First-principles data

Calculations on YCo2Al2B (space group P4/mmm) with r2SCAN yield a relative change in magnetic moment per unit volumetric strain, (dM/M)/(dV/V) of 1.65 and a bulk modulus B of 136 GPa. With r2SCAN, we obtain for MoMn4Zn (space group F-43m) a relative change in magnetic moment per unit volumetric strain, (dM/M)/(dV/V) of 2.45 and a bulk modulus B of 120 GPa. Calculations on Sc7C2Bi3 (space group Cmmm) with r2SCAN yield a relative change in magnetic moment per unit volumetric strain, (dM/M)/(dV/V) of 0.82 and a bulk modulus B of 72.6 GPa. Calculations on Ti4Fe2Ga5 (space group P2/m) with r2SCAN yield a relative change in magnetic moment per unit volumetric strain, (dM/M)/(dV/V) of 4.04 and a bulk modulus B of 114 GPa. With r²SCAN+rVV10, we obtain for V4MoSe9S (space group R3m) a relative change in magnetic moment per unit volumetric strain, (dM/M)/(dV/V) of 0.48 and a bulk modulus B of 34.3 GPa. With r2SCAN, we obtain for MgMn6As4 (space group P-6m2) a relative change in magnetic moment per unit volumetric strain, (dM/M)/(dV/V) of 0.70 and a bulk modulus B of 65.6 GPa. Calculations on V3Co20B6 (space group Fm-3m) with r2SCAN yield a relative change in magnetic moment per unit volumetric strain, (dM/M)/(dV/V) of 2.08 and a bulk modulus B of 238 GPa. Calculations on Pd3CrO6 (space group Cmmm) with r2SCAN yield a relative change in magnetic moment per unit volumetric strain, (dM/M)/(dV/V) of 0.59 and a bulk modulus B of 197 GPa.